HgS4Y2 [Fd-3m, cubic]
functional: r2SCAN + spin-orbit coupling
depth of the split-off band below the valence-band maximum: 0.054 eV
spin-splitting energy ΔE (VB): 0.00 meV
linear spin-splitting coefficient for holes: 0.00 eV Å
conduction-band spin splitting Δc: 0.00 meV
coefficient α of the linear-in-k spin splitting in the conduction band: 0.00 eV Å

Rh3Y [R-3m, rhombohedral]
functional: r2SCAN
average Y Bader charge: 1.74 e
average Rh Bader charge: -0.58 e

Bi3Cl4EuO4 [Pmm2, orthorhombic]
functional: r2SCAN+rVV10 shifted to the HSE06 gap
index of refraction along a at a wavelength of 589 nm: 2.59
real part of the refractive index for E ∥ b at 589 nm: 2.49
refractive index for 589 nm light polarised parallel to the c-axis: 2.30

C6H16Cu2N2O12 [P-1, triclinic]
functional: r2SCAN+rVV10
electric field gradient (EFG) Vzz at nitrogen nuclei: 4.69 ×10²¹ V/m²
ηQ(N): 0.19
N NQCC (absolute value): 2.32 MHz
highest pure quadrupole resonance frequency of nitrogen: 1.85 MHz
electric field gradient (EFG) Vzz at copper nuclei: -13.1 ×10²¹ V/m²
ηQ(Cu): 0.18